DFT results

## a shorted capacitor of polar (Pca21) Hf0.5Zr0.5O2 (001) between Mo(110) electrodes, 8 cation planes thick, ordered alloy, bcc Mo strained to fit the film, abrupt single-domain model, polarization counted from cubic fluorite, with Al in place of all the outermost cations and 1/2 O removed for each outermost cation at its top interface
PBEsol on r2SCAN+rVV10 geometries results
remark: not checked against measurements
Δ[(φn,top + φn,bottom)/2] between polarization states (up − down): -0.77 eV
energy per unit area for upward polarization relative to downward: -0.42 J/m²

## short-circuited SrRuO₃/BaTiO₃/SrRuO₃ (001) capacitor with a tetragonal P4mm film and RuO₂-terminated electrodes, 17 cation planes thick, ending in BaO, cubic perovskite SrRuO3 strained to fit the film, abrupt single-domain model, with Ca in place of all the outermost cations at its top interface
RPBE on r2SCAN+rVV10 geometries results
remark: not checked against measurements; sensitive to spin; a band edge may be pinned at the Fermi level; a band edge is near the Fermi level in r2SCAN+rVV10, so carriers may spill into the film
Δ[(φn,top + φn,bottom)/2] between polarization states (up − down): 0.05 eV

## wurtzite Al₀.₆₇Sc₀.₃₃N(0001) capacitor with short-circuited Pt(111) electrodes, 8 cation planes thick, ordered alloy with zigzag chains of the rarer cation, fcc Pt strained to fit the film, abrupt single-domain model, with 1/3 N removed for each outermost cation at its top interface
r2SCAN+rVV10 results
remark: not checked against measurements
Δ[(φn,top + φn,bottom)/2] between polarization states (up − down): -0.95 eV
energy per unit area for upward polarization relative to downward: 0.58 J/m²
top-electrode voltage needed to cancel the built-in energy bias between the two polarities, to first order: -0.29 V

## a shorted capacitor of polar (Pca21) Hf0.5Zr0.5O2 (111) between Ru(0001) electrodes, 6 cation planes thick, ordered alloy, hcp Ru strained to fit the film, abrupt single-domain model, polarization counted from cubic fluorite, with 1/2 F added for each outermost cation at its top interface
PBEsol on r2SCAN+rVV10 geometries results
remark: not checked against measurements
Δ[(φn,top + φn,bottom)/2] between polarization states (up − down): 0.07 eV
energy per unit area for upward polarization relative to downward: -0.34 J/m²

## wurtzite Al₀.₆₇Sc₀.₃₃N(0001) capacitor with short-circuited Al(111) electrodes, 8 cation planes thick, ordered alloy with zigzag chains of the rarer cation, fcc Al strained to fit the film, abrupt single-domain model, with 1/3 O added for each outermost cation at its top interface
TASK on r2SCAN+rVV10 geometries results
remark: not checked against measurements; an electrode reconstructed
Δ[(φn,top + φn,bottom)/2] between polarization states (up − down): -0.78 eV

## short-circuited W(110)/Hf₀.₅Zr₀.₅O₂(001)/W(110) capacitor with a polar Pca2_1 film, 8 cation planes thick, ordered alloy, bcc W strained to fit the film, abrupt single-domain model, polarization counted from cubic fluorite, with 1 O removed for each outermost cation at its top interface
RPBE on r2SCAN+rVV10 geometries results
remark: not checked against measurements
Δ[(φn,top + φn,bottom)/2] between polarization states (up − down): -0.72 eV
energy per unit area for upward polarization relative to downward: 0.50 J/m²

## MFM capacitor at V = 0 (film: Pca21 Hf₀.₅Zr₀.₅O₂ (001), both electrodes: TiN (111) with Ti termination), 8 cation planes thick, ordered alloy, rock-salt TiN strained to fit the film, abrupt single-domain model, polarization counted from cubic fluorite, with 1/6 O added for each outermost cation at its top interface
TASK on r2SCAN+rVV10 geometries results
remark: not checked against measurements; sensitive to spin
Δ[(φn,top + φn,bottom)/2] between polarization states (up − down): 0.24 eV

## tetragonal (P4mm) PbTiO₃(001) sandwiched between short-circuited Pt(001) electrodes, 17 cation planes thick, ending in TiO2, fcc Pt strained to fit the film, abrupt single-domain model, with Zr in place of all the outermost cations at its top interface
RPBE on r2SCAN+rVV10 geometries results
remark: not checked against measurements; a band edge is near the Fermi level in r2SCAN+rVV10, so carriers may spill into the film
Δ[(φn,top + φn,bottom)/2] between polarization states (up − down): 0.84 eV